[r2SCAN+rVV10] a free-standing (111) film of 6 cation layers cut from polar orthorhombic (Pca21) ZrO2, polar axis c, with 1 × (OH⁻ added on the positive face and H⁺ added on the negative face), doped with 2 Al for Zr and 1 O vacancy per 46 Å² cell, dopants in the middle layers (remark: not checked against measurements): mean effective coordination number of Al = 4.2, mean bond length of Al = 1.838 Å, mean Bader charge of Al = 2.50 e, shortest distance from Al to Al = 5.06 Å, shortest distance from Al to O vacancy = 2.20 Å, mean change in the bond vectors far from the dopants = 0.12 Å